Simulation summary

[HSE06] ScTiSbO6 in P-31c, vacancy on the antimony sublattice (V_Sb): trap level E_t − E_v (2−/3−) = 2.16 eV, trap depth E_c − E_t (2−/3−) = 2.27 eV, trap level E_t − E_v (3−/5−) = 2.37 eV, trap depth E_c − E_t (3−/5−) = 2.07 eV
[HSE06] chalcopyrite-type CuPN2, vacancy on the nitrogen sublattice (V_N): trap level E_t − E_v (0/−) = 1.55 eV, trap depth E_c − E_t (0/−) = 1.74 eV
[HSE06] monoclinic HfO2, substitutional strontium impurity at the hafnium site (Sr_Hf) (remark: the host may rearrange around Sr_Hf(0)): trap level E_t − E_v (0/2−) = 1.21 eV, trap depth E_c − E_t (0/2−) = 4.48 eV
[r2SCAN with HSE06 band edges] CuHg2AlS4 in I-4, antisite mercury on the copper sublattice (Hg_Cu) (remark: further charges may be stable): trap level E_t − E_v (+/0) = 1.33 eV, trap depth E_c − E_t (+/0) = 0.01 eV